TM predicts that chalcopyrite BeGeN<sub>2</sub> (+2.4% biaxial strain in the (001) plane) has an energy relative to the unstrained cell of 9.439 meV/atom and a mean in-plane stress, positive in tension of 7.203 GPa.

r2SCAN+D3(BJ) predicts that MgHg4S4Se (R3m) (+1.6% biaxial strain in the (0001) plane, other dimensions held) has an energy relative to the unstrained cell of 5.342 meV/atom and a mean in-plane stress, positive in tension of 2.022 GPa.

r²SCAN gives B20 RuGe (P213) (+2.25% biaxial strain in the (111) plane) an energy relative to the unstrained cell of 16.89 meV/atom and a mean in-plane stress, positive in tension of 8.058 GPa.

r²SCAN predicts that TaRu<sub>3</sub>Ge<sub>2</sub> (P4/mmm) (-1.6% uniaxial strain along [001]) (remark: doubtful) has an energy relative to the unstrained cell of 2.754 meV/atom.

PET-OMAD-S (machine-learned potential) predicts that NiAl<sub>3</sub> (C2/m) (+1% uniaxial strain along [100]) has an energy relative to the unstrained cell of 0.224 meV/atom and a uniaxial stress, positive in tension of 0.494 GPa.

r²SCAN gives Ag<sub>4</sub>SnSb (P4/mmm) (+1.5% biaxial strain in the (110) plane) (remark: doubtful) an energy relative to the unstrained cell of 2.389 meV/atom.

PBEsol predicts that La<sub>2</sub>CoNiO<sub>6</sub> (R-3) (+1.2% shear strain between [11-20] and [1-100]) (remark: doubtful) has an energy relative to the unstrained cell of 0.269 meV/atom and a shear stress of 0.696 GPa.

PBEsol predicts that Sn2Ge2SSe3 (R3m) (-1.5% uniaxial strain along [11-20]) (remark: doubtful: it relaxed to a cell whose proportions differ from the given one's by over 8%) has an energy relative to the unstrained cell of 1.042 meV/atom and a uniaxial stress, positive in tension of -0.967 GPa.

r²SCAN predicts that zircon-type LuVO4 (I41/amd) (-1.2% uniaxial strain along [001]) has an energy relative to the unstrained cell of 1.619 meV/atom and a uniaxial stress, positive in tension of -3.427 GPa.

PBEsol predicts that ordered In<sub>0.25</sub>Al<sub>0.75</sub>Sb (P3m1) (+1% biaxial strain in the (11-20) plane) has an energy relative to the unstrained cell of 1.917 meV/atom and a mean in-plane stress, positive in tension of 1.004 GPa.

MACE-MPA-0 (machine-learned potential) gives CuIn<sub>2</sub>AsSe<sub>2</sub> (I-4m2) (+1.5% biaxial strain in the (001) plane) an energy relative to the unstrained cell of 2.009 meV/atom and a mean in-plane stress, positive in tension of 0.795 GPa.

non-SCC DFTB (tight binding) predicts that β-cristobalite SiO2 (I-42d) (+1.6% biaxial strain in the (001) plane, other dimensions held) has an energy relative to the unstrained cell of 1.099 meV/atom and a mean in-plane stress, positive in tension of 0.769 GPa.

r²SCAN predicts that LaLuCu<sub>2</sub>O<sub>2</sub>Se<sub>2</sub> (P4mm) (+2% biaxial strain in the (100) plane) has an energy relative to the unstrained cell of 6.950 meV/atom and a mean in-plane stress, positive in tension of 3.195 GPa.

r²SCAN gives 8H-ZnS (P63mc) (+1.6% biaxial strain in the (11-20) plane) an energy relative to the unstrained cell of 4.404 meV/atom and a mean in-plane stress, positive in tension of 2.242 GPa.

LDA predicts that WMo2Cr (F-43m) (-2.25% biaxial strain in the (001) plane, other dimensions held) has an energy relative to the unstrained cell of 33.47 meV/atom and a mean in-plane stress, positive in tension of -18.00 GPa.

vdW-DF-cx predicts that Ge<sub>2</sub>Si (I-4m2) (+1.5% shear strain between [001] and [110]) has an energy relative to the unstrained cell of 0.968 meV/atom and a shear stress of 0.933 GPa.